First-principles data

Calculations on ZnAlON in R3m, No. 160 with Slack's formula on r²SCAN's elastic constants yield a lattice thermal conductivity estimated with the Slack equation at 300 K of 22.7 W/m·K. Calculations on Heusler Fe₂MnSi with r²SCAN yield a theoretical density of 7.49 g/cm³, an energy above the convex hull of competing phases of 85 meV atom⁻¹, a cohesive energy of 4.49 eV atom⁻¹ and a Fermi-level density of states of 0.58 per eV per atom. With HSE06, we obtain for Rb₂BeSnTe₄ in Fddd, No. 70 a theoretical VBM–CBM gap of 1.6 eV. With r²SCAN+rVV10, we obtain for ReAlSi in I4mm, No. 107 a net spin moment of 0.0 Bohr magnetons per atom. Calculations on Li₅AgIn₄Al₂Te₁₂ in I4̄, No. 82 (gap: HSE06, wavelength: 248, period: 100, width: 27, height: 150) with Meep, on r²SCAN with the gap of HSE06 yield an extinction ratio of the wire-grid polariser at a wavelength of 248 nm of 49.6 dB and a 248 nm transmittance as a wire-grid polarizer of 50 %. Calculations on KMgSb in P4/nmm, No. 129 with strained cells' stresses (r²SCAN+rVV10) yield a longitudinal modulus M passed to AMSET of 49 GPa. With strained cells' stresses (r²SCAN), we obtain for GaSbTe in Pnma (temperature: 600, bands: hse06, carriers: electrons, doping: 19) a longitudinal modulus M passed to AMSET of 48 GPa. Calculations on Cs₂SnBr₂F₂ in Pnma, No. 62 with r²SCAN yield a mean refractive index change per unit pressure of 59.41 10⁻³ per GPa, a maximum stress-optic constant C of 19.71 per TPa, a largest longitudinal-mode acousto-optic figure of merit of 90.30 10⁻¹⁵ s³/kg and a maximum n⁷p²/(ρv) for Brillouin scattering of 532.2 10⁻⁹ m² s/kg. With GW (G0W0 from r²SCAN), we obtain for AlN in P6₃mc, No. 186 a theoretical VBM–CBM gap of 3.5 eV. In the lab, AlN (phase not stated) shows a band gap of 6.2 eV (298 K, second group's measurement, ±0.1 eV, optical absorption). Calculations on Au₂Si in Fm3̄m, No. 225 with r²SCAN yield a cell volume per atom of 18 A^3/atom. With HSE06, we obtain for InTaNF₃ in Cmc2₁, No. 36 a theoretical VBM–CBM gap of 1.9 eV. Calculations on MgMnB₂O₅ in P1̄, No. 2 with r²SCAN+U yield a shear modulus G of 52 GPa and an E-modulus of 138 GPa. With r²SCAN, we obtain for LiCu₄Sn in F4̄3m, No. 216 a K0 of 107 GPa. Calculations on ZnMnS₂ in P4̄m2, No. 115 with r²SCAN+rVV10 yield a cell volume per atom of 20 A^3/atom. Calculations on NaLiCu2Sn4Te4Se2 in P3m1 with HSE06 yield a net spin moment of 0.0 Bohr magnetons per atom. Calculations on ScTi₂N₃ in Immm, No. 71 with r²SCAN yield a K0 of 266 GPa. With r²SCAN, we obtain for YV(BO3)2 in R-3 an E_form of -3.0 eV atom⁻¹. Calculations on BaCu₆Au₂Te₃ in P4mm, No. 99 with r²SCAN yield a theoretical density of 8.81 g/cm³, an energy above the convex hull of competing phases of 116 meV atom⁻¹, a cohesive energy of 3.55 eV atom⁻¹ and a Fermi-level density of states of 0.11 per eV per atom. With r²SCAN, for the best-conducting or the mean polarisation, we obtain for MgIr2O6 in P321 (remark: above a zero of ε1 at 2.06 eV that is too damped to count) an Epl of the lowest plasmon mode (best-conducting or average polarization) of 8.74 eV. With r²SCAN, we obtain for Sc4AsSe3 in R-3m (spin-orbit: if heavy) an electrical resistivity due to phonon scattering at 300 K along the least resistive direction of 35.90 μΩ·cm, a ratio of the resistivity along the least conductive direction to that along the most conductive of 1.76, a Ziman resistivity ρe-ph at T = 77 K (r²SCAN plus SOC correction, if any) of 5.70 μΩ·cm, a phonon-limited TCR at 300 K (r2SCAN, including any SOC correction) of 0.370 % per K, an electron transport relaxation time τtr at 300 K (Drude model, r2SCAN, incl. any SOC correction) of 13.8 fs and an ωp (r2SCAN + SOC correction, if any) of 2.91 eV. With r²SCAN, we obtain for TiIrSn in F-43m a K0 of 158 GPa. With r²SCAN, we obtain for Ac₃Pd₄ in R3̄, No. 148 an ω_log (r2SCAN) of 6.6 meV, a clean-limit London penetration depth (r2SCAN) of 88 nm, a r2SCAN superconducting coherence length in the clean limit of 1504 nm and a r2SCAN product λ⟨ω²⟩ of EPC constant and mean square phonon frequency of 27 meV². With r²SCAN, we obtain for the (112) surface of Tc5Si3 in I4/mcm a surface energy γ of 2.3 J/m2. Calculations on HfZr₂O₆ in Imma, No. 74 with r²SCAN yield a theoretical density of 5.92 g/cm³, an energy above the convex hull of competing phases of 43 meV atom⁻¹ and a cohesive energy of 7.58 eV atom⁻¹.